With HSE06 (partly with r²SCAN force constants) + T-matrix and Boltzmann transport, we obtain for B on Si's site in diamond cubic Si (Fd-3m) (charge -1, no free-carrier scattering, 1e20 defects/cm³) (remark: the same calculation in r2SCAN missed its lab check on dopants that give free carriers) a phonon thermal conductivity degradation (T = 300 K) of 22 % and a defect contribution to the thermal resistivity at room temperature of 1.6 m K/kW.
Calculations on Co on Si's site in 3C-SiC (F-43m) (charge +1, no free-carrier scattering, 1e20 defects/cm³) with PBEsol (partly with r²SCAN force constants) + T-matrix and Boltzmann transport (remark: the same calculation in r2SCAN missed its lab check on dopants that give free carriers; the defect's scattering is probably a little low; may not be converged in the phonon mesh; from a small supercell, whose images affect the defect strongly) yield a phonon thermal conductivity degradation (T = 300 K) of 48 % and a defect contribution to the thermal resistivity at room temperature of 1.9 m K/kW.
Calculations on a Znᵢ center in hexagonal gallium(III) nitride (charge state +2, free-carrier scattering neglected, defect concentration 1 × 10²⁰ cm⁻³, directionally averaged) with r²SCAN + T-matrix and Boltzmann transport (remark: this method missed its lab check on dopants that give free carriers; the defect's scattering is probably a little low) yield a phonon thermal conductivity degradation (T = 300 K) of 59 % and a defect contribution to the thermal resistivity at room temperature of 5.9 m K/kW.
With HSE06 (partly with r²SCAN force constants) + T-matrix and Boltzmann transport, we obtain for an O_As center in zinc-blende gallium(III) arsenide (uncharged, unpaired electrons: 1, O shifted off its ideal site, 1E20 defects per cm³) (remark: the same calculation in r2SCAN missed its lab check; leaves out scattering by the defect's spin or reorientation) a phonon thermal conductivity degradation (T = 300 K) of 52 % and a defect contribution to the thermal resistivity at room temperature of 24 m K/kW.
With HSE06 (partly with r²SCAN force constants) + T-matrix and Boltzmann transport, we obtain for a Ce_C center in carbon (Fd3̄m) (charge state 0, 1×10²⁰ defects per cm³) (remark: the same calculation in r2SCAN missed its lab check; from a small supercell, whose images affect the defect strongly) a phonon thermal conductivity degradation (T = 300 K) of 84 % and a defect contribution to the thermal resistivity at room temperature of 2.0 m K/kW.
Calculations on Y on Ga's site in beta-Ga2O3 (C2/m) (octahedral Ga site, neutral, 1e20 defects/cm³, averaged over directions) with HSE06 (partly with r²SCAN force constants) + T-matrix and Boltzmann transport (remark: the same calculation in r2SCAN missed its lab check; probably a little high, from the phonon mesh) yield a phonon thermal conductivity degradation (T = 300 K) of 14 % and a defect contribution to the thermal resistivity at room temperature of 10 m K/kW.
Calculations on a Sb_In center in indium gallium zinc oxide (R3m) (ordered approximant, 1e20 defects/cc, each with charge +2, excl. free-carrier scattering, directional avg.) with HSE06 (partly with r²SCAN force constants) + T-matrix and Boltzmann transport (remark: the same calculation in r2SCAN missed its lab check on dopants that give free carriers; the defect's scattering is probably a little low; the real, disordered material conducts heat much less well; probably a little high, from the phonon mesh) yield a phonon thermal conductivity degradation (T = 300 K) of 9.5 % and a defect contribution to the thermal resistivity at room temperature of 4.1 m K/kW.
With r²SCAN + T-matrix and Boltzmann transport, we obtain for interstitial B in wurtzite AlN (P63mc) (charge +3, no free-carrier scattering, 1e20 defects/cm³, averaged over directions) (remark: this method missed its lab check on dopants that give free carriers; the defect's scattering is probably a little low) a phonon thermal conductivity degradation (T = 300 K) of 61 % and a defect contribution to the thermal resistivity at room temperature of 4.5 m K/kW.